## interstitial H near the interface of Al2O3 on In-terminated InAs(001), 1.0 Å into the InAs from interface 2, the lower cation-terminated (001) face of InAs against Al2O3, bonded to 1 O at charge +1, bonded to 1 In at charge -1
TASK results
remark: one site in one model; one charge is only metastable; not converged with the cell's size; its depth differs with its charge; the same calculation in HSE06 missed its lab check
transition level above valence band of InAs (+1/-1): 1.21 eV

## In_As close to the HfO<sub>2</sub>–InAs(001) interface, InAs In-terminated, 8.2 Å into the InAs from interface 1, the upper cation-terminated (001) face of InAs against HfO2, at a site bonded to 4 In
HSE06 results
remark: one site in one model; not converged with the cell's size; this method missed its lab check
transition level above valence band of InAs (+2/+1): 0.00 eV
transition level below conduction band of InAs (+2/+1): 0.24 eV
transition level above valence band of amorphous HfO2 (+2/+1): 2.56 eV
transition level below conduction band of amorphous HfO2 (+2/+1): 2.99 eV